First-principles data

Crystal & Space group & Case & Functional & Remark & Result \\
\hline
Sn$_{11}$Si & Cm & - & DFT (PBEsol) & - & D(E) averaged from about 0.4 eV below to about 0.4 eV above E$_F$ 0.104 states/eV per atom \\
ReTe2 & Pa-3 & - & DFT (LDA) & doubtful & D(E) averaged from about 0.4 eV below to about 0.4 eV above E$_F$ 0.975 states/eV per atom \\
W2Ta2STe7 & Cm & - & DFT (r2SCAN) & doubtful & D(E) averaged from about 0.4 eV below to about 0.4 eV above E$_F$ 0.457 states/eV per atom \\
H2MnFeO4 & Pmc21 & -1% uniaxial strain along [010] & DFT (r2SCAN) & - & D(E) averaged from about 0.4 eV below to about 0.4 eV above E$_F$ 0.227 states/eV per atom; spin polarization around the Fermi energy -100 %; maximum site-projected spin moment 3.991 Bohr magnetons; total energy per atom referenced to zero strain 0.480 meV/atom; σ$_{uniaxial}$ (tensile > 0) -1.433 GPa \\
ordered Ta$_{0.5}$Nb$_{0.5}$N & P-6 & +1% [0001] uniaxial strain & DFT (PBEsol) & - & D(E) averaged from about 0.4 eV below to about 0.4 eV above E$_F$ 0.130 states/eV per atom; total energy per atom referenced to zero strain 1.947 meV/atom; σ$_{uniaxial}$ (tensile > 0) 5.594 GPa \\
InB7P8 & Pmm2 & at 3 GPa & GFN1-xTB (tight binding) & doubtful: it relaxed to a cell whose proportions differ from the given one's by over 8% & D(E) averaged from about 0.4 eV below to about 0.4 eV above E$_F$ 0.107 states/eV per atom \\
IrRu$_2$TiO$_8$ & P2/m & +1.6% [100] uniaxial strain & vdW-DF2 & - & D(E) averaged from about 0.4 eV below to about 0.4 eV above E$_F$ 0.629 states/eV per atom; total energy per atom referenced to zero strain 0.853 meV/atom; σ$_{uniaxial}$ (tensile > 0) 1.513 GPa \\
Co$_7$Zr$_4$Ge$_6$ & Im-3m & -3% [001] uniaxial strain & DFT (PBE) & - & D(E) averaged from about 0.4 eV below to about 0.4 eV above E$_F$ 0.539 states/eV per atom; total energy per atom referenced to zero strain 9.474 meV/atom; σ$_{uniaxial}$ (tensile > 0) -7.123 GPa \\
BaSrHf2Pt4Bi4 & R3m & - & DFT (PBEsol) & doubtful & D(E) averaged from about 0.4 eV below to about 0.4 eV above E$_F$ 0.279 states/eV per atom \\
Sn$_4$WTi & Fdd2 & (001) plane strained biaxially by +4.5% & DFT (PBE) & - & D(E) averaged from about 0.4 eV below to about 0.4 eV above E$_F$ 0.619 states/eV per atom; total energy per atom referenced to zero strain 46.97 meV/atom; average in-plane stress (σ$_{xx}$ + σ$_{yy}$)/2 (tensile > 0) 6.826 GPa \\
Re$_2$CrO$_9$ & P4/mmm & constrained to the WRe$_2$O$_9$ lattice & DFT (PBE) & doubtful & D(E) averaged from about 0.4 eV below to about 0.4 eV above E$_F$ 0.248 states/eV per atom \\
InAgO & Cmme & - & DFT (PBE) & - & D(E) averaged from about 0.4 eV below to about 0.4 eV above E$_F$ 0.133 states/eV per atom \\